Simulation summary

Within transition-state theory on HSE06-D3(BJ)//r2SCAN+rVV10, the reaction O-H* + Hf(MeCp)2Me(OMe) → O-Hf(MeCp)2Me* + MeOH (Hf(MeCp)2Me(OMe) = methoxo(methyl)bis(methylcyclopentadienyl)hafnium) on amorphous MoO3 with 4.1 OH per nm² (a model of molybdenum's native oxide) (1.46 nm² cell, gas at 10 Pa) (remark: r2SCAN+rVV10 missed its lab check on sticking probabilities; a lower, reacted state exists; an electron probably moves on adsorption; an upper limit; from a constrained structure, not a true saddle; one patch of a glass that a learned potential made; with estimated vibrations) is found to have an Arrhenius activation energy referenced to the adsorbed state at 250 °C of 0.09 eV and a log10 of the forward rate constant from the adsorbed state (s⁻¹) at 250 °C of 10.2.

Within RPBE, Ni_6 on TiN(111) whose next N layer is fully replaced by NH (lowest-energy geometry found, no chemical reaction with the support) (remark: the same calculation in r2SCAN+rVV10 missed its lab check; a larger cell may hold a lower, longer shape; rests on an intact structure that is metastable against reacting with the surface; an idealized termination) is found to have an energy gain per atom on clustering of isolated adatoms (positive if clustering is favourable) of 0.10 eV, a single-atom removal energy, referenced to an isolated adatom on the surface of 0.20 eV, an energy per atom relative to the bulk metal of 1.72 eV, an E_bind per atom, free-atom reference (positive = stable) of 2.42 eV, a binding energy relative to separate adsorbed clusters of 4 and 2 atoms (positive if bound) of 0.18 eV and a binding energy relative to separate adsorbed clusters of 3 and 3 atoms (positive if bound) of -1.95 eV.

Within r2SCAN+rVV10, single Sb atom on Se-deficient freestanding monolayer 1H-WSe₂, one Se atom removed from the top surface (as-landed position, atom supplied from below) (remark: this method missed its lab check) is found to have a Δz from the sheet mid-plane (positive upward) of -4.85 Å.

The reaction O-H* + Si(nPr)(OMe)3 → O-Si(nPr)(OMe)2* + MeOH (Si(nPr)(OMe)3 = trimethoxy(propyl)silane) on W native oxide, modeled as a-WO₃ with 4.1 OH/nm² (at a gas pressure of 10 Pa, in a 1.46 nm² simulation cell) was studied in transition-state theory on rev-vdW-DF2//r2SCAN+rVV10 (remark: not checked against measurements; an upper limit; one patch of a glass that a learned potential made), where its E_a for desorption of the gaseous product (Arrhenius, 250 °C) equals 0.74 eV and its log10 k in s⁻¹ for the product desorption step at 250 °C equals 10.4.

Within HSE06 on r2SCAN geometries, a Ga atom (bonded to 5 O at 1.89 to 2.03 Å) in amorphous In-Ga-Zn oxide (In:Ga:Zn = 1:2:1) (defect-free, quenched sample 2) (remark: such values missed their lab check; a learned potential made the glass) is found to have a ⁷¹Ga C_Q of -19.2 MHz.

Within detailed balance with unit sticking on r2SCAN+rVV10//rev-vdW-DF2, the I adatom on Si-terminated TiSi(210) (lattice parameters b < c < a) (remark: the same calculation in rev-vdW-DF2 missed its lab check on binding energies) is found to have a log10 k_des(200 °C) in s⁻¹ of -14.4, a log10 k_des(300 °C) in s⁻¹ of -9.5 and a log10 k_des(400 °C) in s⁻¹ of -6.0.

Within r²SCAN, Zn at the symmetric [12̄10] tilt grain boundary with (202̄1) boundary plane in hcp Ru (solute swapped for a Ru atom 1.2 Å from the plane of the boundary, one per 0.72 nm² of boundary area) (remark: this method missed its lab check) is found to have an E_seg relative to a substitutional site in bulk Ru (negative if bound) of -0.39 eV.

Within GGA-PBEsol, a 5-atom Sn cluster on W(110) (lowest form found, unreacted with the surface) (remark: the same calculation in r2SCAN+rVV10 missed its lab check; the program warned about an electronic state) is found to have an E_bind per atom, free-atom reference (positive = stable) of 4.88 eV.